Calculated properties

r2SCAN gives Ba₂Pt₄SnSb₃ (P4̄m2, #115) a mean Bader basin volume (Ba) of 25.2 Å³, a mean Bader basin volume (Pt) of 25.5 Å³, a mean Bader basin volume (Sn) of 21.1 Å³ and a mean Bader basin volume (Sb) of 23.0 Å³. r2SCAN predicts that Mg2Pd3Si (Cmmm) has a mean Bader basin volume (Mg) of 5.5 Å³, a mean Bader basin volume (Pd) of 22.2 Å³ and a mean Bader basin volume (Si) of 12.6 Å³. r²SCAN+rVV10 gives Mn₂AsTe₂ (R3̄m, #166) a mean Bader basin volume (Mn) of 12.2 Å³, a mean Bader basin volume (As) of 23.9 Å³ and a mean Bader basin volume (Te) of 33.1 Å³. r2SCAN gives MnRh₈Pt₂ (C2/m, #12) a mean Bader basin volume (Mn) of 9.8 Å³, a mean Bader basin volume (Rh) of 14.1 Å³ and a mean Bader basin volume (Pt) of 15.7 Å³. r²SCAN+rVV10 predicts that HgGeS₃ (P1̄, #2) has a mean Bader basin volume (Hg) of 25.1 Å³, a mean Bader basin volume (Ge) of 12.6 Å³ and a mean Bader basin volume (S) of 27.1 Å³. r²SCAN+rVV10 gives La₈P₃Te₃S (R3̄m, #166) a mean Bader basin volume (La) of 27.1 Å³, a mean Bader basin volume (P) of 33.0 Å³, a mean Bader basin volume (Te) of 42.7 Å³ and a mean Bader basin volume (S) of 29.7 Å³. r2SCAN predicts that SrPt₅Ge₂ (Immm, #71) has a mean Bader basin volume (Sr) of 17.1 Å³, a mean Bader basin volume (Pt) of 19.8 Å³ and a mean Bader basin volume (Ge) of 12.9 Å³. r2SCAN predicts that Y6AlS4 (Cmcm) has a mean Bader basin volume (Y) of 17.5 Å³, a mean Bader basin volume (Al) of 40.8 Å³ and a mean Bader basin volume (S) of 26.9 Å³. r²SCAN+U gives Na2Ce2TiSiO6(CO3)2 (P-1) a mean Bader basin volume (Na) of 8.5 Å³, a mean Bader basin volume (Ce) of 17.1 Å³, a mean Bader basin volume (Ti) of 6.8 Å³, a mean Bader basin volume (Si) of 2.8 Å³, a mean Bader basin volume (C) of 3.0 Å³ and a mean Bader basin volume (O) of 14.6 Å³. r²SCAN+rVV10 gives Li₃Ba₂HgSb₄ (P4̄m2, #115) a mean Bader basin volume (Li) of 3.8 Å³, a mean Bader basin volume (Ba) of 28.6 Å³, a mean Bader basin volume (Hg) of 28.9 Å³ and a mean Bader basin volume (Sb) of 42.2 Å³. r2SCAN gives La₆Ag₂C (P2₁/c, #14) a mean Bader basin volume (La) of 30.5 Å³, a mean Bader basin volume (Ag) of 37.0 Å³ and a mean Bader basin volume (C) of 17.7 Å³. r²SCAN+rVV10 predicts that Cs₂MgZnAs₂ (Ibam, #72) has a mean Bader basin volume (Cs) of 37.0 Å³, a mean Bader basin volume (Mg) of 6.9 Å³, a mean Bader basin volume (Zn) of 15.9 Å³ and a mean Bader basin volume (As) of 38.1 Å³. r2SCAN gives La₂Co₃Ga (Fmmm, #69) a mean Bader basin volume (La) of 22.8 Å³, a mean Bader basin volume (Co) of 19.1 Å³ and a mean Bader basin volume (Ga) of 21.3 Å³. r2SCAN predicts that La₃Ni₂Al₂ (Pbcm, #57) has a mean Bader basin volume (La) of 25.0 Å³, a mean Bader basin volume (Ni) of 22.2 Å³ and a mean Bader basin volume (Al) of 21.0 Å³. r²SCAN+rVV10 gives C₉H₈N₂O₆ (P1̄, #2) a mean Bader basin volume (C) of 8.5 Å³, a mean Bader basin volume (H) of 4.4 Å³, a mean Bader basin volume (O) of 16.2 Å³ and a mean Bader basin volume (N) of 9.6 Å³. r2SCAN predicts that YCoGa₂ (Cmmm, #65) has a mean Bader basin volume (Y) of 16.0 Å³, a mean Bader basin volume (Co) of 16.2 Å³ and a mean Bader basin volume (Ga) of 19.8 Å³. r²SCAN+U gives Ba3Hf2VO9 (C2/m) a mean Bader basin volume (Ba) of 21.3 Å³, a mean Bader basin volume (Hf) of 9.8 Å³, a mean Bader basin volume (V) of 7.0 Å³ and a mean Bader basin volume (O) of 12.9 Å³. r2SCAN predicts that TaMn3Rh4 (P4/mmm) has a mean Bader basin volume (Ta) of 12.7 Å³, a mean Bader basin volume (Mn) of 10.7 Å³ and a mean Bader basin volume (Rh) of 17.9 Å³. r2SCAN gives W10GeSi5 (I422) a mean Bader basin volume (W) of 15.0 Å³, a mean Bader basin volume (Ge) of 14.0 Å³ and a mean Bader basin volume (Si) of 13.3 Å³. r2SCAN gives Sr2ZrNbO6 (P4/mmm) a mean Bader basin volume (Sr) of 17.1 Å³, a mean Bader basin volume (Zr) of 9.6 Å³, a mean Bader basin volume (Nb) of 9.8 Å³ and a mean Bader basin volume (O) of 14.0 Å³. r²SCAN+rVV10 gives Te6O11Cl2 (Cmcm) a mean Bader basin volume (Te) of 16.1 Å³, a mean Bader basin volume (Cl) of 28.4 Å³ and a mean Bader basin volume (O) of 13.7 Å³. r2SCAN predicts that Rb2Ga3 (I4/mmm) has a mean Bader basin volume (Rb) of 29.6 Å³ and a mean Bader basin volume (Ga) of 29.5 Å³. r²SCAN+rVV10 predicts that Na₂PbHf₂Te₆ (C2/m, #12) has a mean Bader basin volume (Na) of 10.1 Å³, a mean Bader basin volume (Pb) of 26.3 Å³, a mean Bader basin volume (Hf) of 15.2 Å³ and a mean Bader basin volume (Te) of 45.3 Å³. r²SCAN+U gives La₃LuCu₂O₈ (P4mm, #99) a mean Bader basin volume (La) of 17.6 Å³, a mean Bader basin volume (Lu) of 12.2 Å³, a mean Bader basin volume (Cu) of 12.0 Å³ and a mean Bader basin volume (O) of 12.8 Å³. r2SCAN predicts that Cu₃Au (Pmmn, #59) has a mean Bader basin volume (Cu) of 11.3 Å³ and a mean Bader basin volume (Au) of 18.2 Å³. r2SCAN gives UZr₃N₄ (P2/c, #13) a mean Bader basin volume (U) of 16.6 Å³, a mean Bader basin volume (Zr) of 11.8 Å³ and a mean Bader basin volume (N) of 12.3 Å³. r2SCAN predicts that Y5Pd6In11 (Cmmm) has a mean Bader basin volume (Y) of 17.1 Å³, a mean Bader basin volume (Pd) of 23.2 Å³ and a mean Bader basin volume (In) of 23.6 Å³. r2SCAN gives UCuSn (P6₃/mmc, #194) a mean Bader basin volume (U) of 23.6 Å³, a mean Bader basin volume (Cu) of 17.5 Å³ and a mean Bader basin volume (Sn) of 27.2 Å³. r2SCAN predicts that Péligot's salt (KCrO₃Cl) has a mean Bader basin volume (K) of 19.9 Å³, a mean Bader basin volume (Cr) of 7.7 Å³, a mean Bader basin volume (Cl) of 33.5 Å³ and a mean Bader basin volume (O) of 17.6 Å³. r2SCAN gives MoCr4Ir (F-43m) a mean Bader basin volume (Mo) of 14.6 Å³, a mean Bader basin volume (Cr) of 10.3 Å³ and a mean Bader basin volume (Ir) of 19.3 Å³. r2SCAN gives Sc₈AsP₃Se₄ (R3̄m, #166) a mean Bader basin volume (Sc) of 11.0 Å³, a mean Bader basin volume (As) of 29.0 Å³, a mean Bader basin volume (P) of 27.6 Å³ and a mean Bader basin volume (Se) of 29.4 Å³. r2SCAN gives Sc₈MgHf₂ (C2/m, #12) a mean Bader basin volume (Sc) of 18.7 Å³, a mean Bader basin volume (Mg) of 30.5 Å³ and a mean Bader basin volume (Hf) of 43.2 Å³.